Calculated properties

| formula | symmetry | theory | result |
|---|---|---|---|
| TlSr2AtO6 | R3, #146 | r²SCAN + spin-orbit coupling | valence-band spin splitting 2 meV; spin-splitting parameter α of the valence band 0.08 eV Å; conduction band spin-splitting energy 5 meV; spin-splitting coefficient α_CB 0.22 eV Å |
| Ag2HgCl4 | I-42m, #121 | r²SCAN + spin-orbit coupling | valence-band spin splitting 7 meV; spin-splitting parameter α of the valence band 0.14 eV Å; conduction band spin-splitting energy 0.00 meV |
| KSnBr2F | P21/m | r²SCAN + spin-orbit coupling | valence-band spin splitting 0.00 meV; spin-splitting parameter α of the valence band 0.00 eV Å; conduction band spin-splitting energy 0.00 meV; spin-splitting coefficient α_CB 0.00 eV Å |
| C10H8N2S2 | C2221 | r²SCAN + spin-orbit coupling | valence-band spin splitting 0.00 meV; conduction band spin-splitting energy 0.00 meV |
| Na2CuAs | Cmcm, #63 | r²SCAN + spin-orbit coupling | valence-band spin splitting 0.00 meV; spin-splitting parameter α of the valence band 0.00 eV Å; conduction band spin-splitting energy 0.00 meV; spin-splitting coefficient α_CB 0.00 eV Å |
| Li2MgW2O8 | P-1, #2 | r²SCAN + spin-orbit coupling | valence-band spin splitting 0.00 meV; spin-splitting parameter α of the valence band 0.00 eV Å; conduction band spin-splitting energy 0.00 meV; spin-splitting coefficient α_CB 0.00 eV Å |
| Cs3SrHg2F9 | P-3m1, #164 | r²SCAN + spin-orbit coupling | valence-band spin splitting 0.00 meV; spin-splitting parameter α of the valence band 0.00 eV Å; conduction band spin-splitting energy 0.00 meV; spin-splitting coefficient α_CB 0.00 eV Å |
| Rb2Ag2ZrSe2S2 | C2, #5 | r²SCAN + spin-orbit coupling | valence-band spin splitting 19 meV; conduction band spin-splitting energy 0.00 meV |
| RbTlCO3 | C2/m, #12 | r²SCAN + spin-orbit coupling | valence-band spin splitting 0.00 meV; spin-splitting parameter α of the valence band 0.00 eV Å; conduction band spin-splitting energy 0.00 meV; spin-splitting coefficient α_CB 0.00 eV Å |
| Cs3AuSe2 | R-3c, #167 | r²SCAN + spin-orbit coupling | valence-band spin splitting 0.00 meV; spin-splitting parameter α of the valence band 0.00 eV Å; conduction band spin-splitting energy 0.00 meV; spin-splitting coefficient α_CB 0.00 eV Å |
| C6H5F3N2OS | Pnma | r²SCAN + spin-orbit coupling | valence-band spin splitting 0.00 meV; spin-splitting parameter α of the valence band 0.00 eV Å; conduction band spin-splitting energy 0.00 meV; spin-splitting coefficient α_CB 0.00 eV Å |
| silver gallium germanium sulfide | I-4, #82 | r²SCAN + spin-orbit coupling | valence-band spin splitting 26 meV; conduction band spin-splitting energy 0.00 meV |
| LaBiO3 | C2/c, #15 | r²SCAN + spin-orbit coupling | valence-band spin splitting 0.00 meV; spin-splitting parameter α of the valence band 0.00 eV Å; conduction band spin-splitting energy 0.00 meV; spin-splitting coefficient α_CB 0.00 eV Å |
| BSeCl | C2/m, #12 | r²SCAN + spin-orbit coupling | valence-band spin splitting 0.00 meV; spin-splitting parameter α of the valence band 0.00 eV Å; conduction band spin-splitting energy 0.00 meV; spin-splitting coefficient α_CB 0.00 eV Å |
| Li2SrPbO4 | I-42m, #121 | r²SCAN + spin-orbit coupling | valence-band spin splitting 0.00 meV; conduction band spin-splitting energy 0.00 meV |
| C12H8N6O2S | C2/c, #15 | r²SCAN + spin-orbit coupling | valence-band spin splitting 0.00 meV; spin-splitting parameter α of the valence band 0.00 eV Å; conduction band spin-splitting energy 0.00 meV; spin-splitting coefficient α_CB 0.00 eV Å |
| CsNaAgH3 | P2_1/m, #11 | r²SCAN + spin-orbit coupling | valence-band spin splitting 0.00 meV; spin-splitting parameter α of the valence band 0.00 eV Å; conduction band spin-splitting energy 0.00 meV; spin-splitting coefficient α_CB 0.00 eV Å |
| InSe2O5F | C222_1, #20 | r²SCAN + spin-orbit coupling | valence-band spin splitting 0.00 meV; conduction band spin-splitting energy 0.00 meV; spin-splitting coefficient α_CB 0.08 eV Å |
| Ag5AlF8 | I-4, #82 | r²SCAN + spin-orbit coupling | valence-band spin splitting 0.00 meV; conduction band spin-splitting energy 0.00 meV |
| CsCu(BF4)2 | R-3 | r²SCAN + spin-orbit coupling | valence-band spin splitting 0.00 meV; spin-splitting parameter α of the valence band 0.00 eV Å; conduction band spin-splitting energy 0.00 meV; spin-splitting coefficient α_CB 0.00 eV Å |
| Li5BiSi2O8 | C2, #5 | r²SCAN + spin-orbit coupling | valence-band spin splitting 5 meV; conduction band spin-splitting energy 150 meV; spin-splitting coefficient α_CB 0.67 eV Å |
| Ag2HgOCl2 | Cmc21 | r²SCAN + spin-orbit coupling | valence-band spin splitting 58 meV; spin-splitting parameter α of the valence band 0.34 eV Å; conduction band spin-splitting energy 0.00 meV |
| C3H11IN2 | P2_1/c, #14 | r²SCAN + spin-orbit coupling | valence-band spin splitting 0.00 meV; spin-splitting parameter α of the valence band 0.00 eV Å; conduction band spin-splitting energy 0.00 meV; spin-splitting coefficient α_CB 0.00 eV Å |
| FrCuBr2 | P42/m | r²SCAN + spin-orbit coupling | valence-band spin splitting 0.00 meV; spin-splitting parameter α of the valence band 0.00 eV Å; conduction band spin-splitting energy 0.00 meV; spin-splitting coefficient α_CB 0.00 eV Å |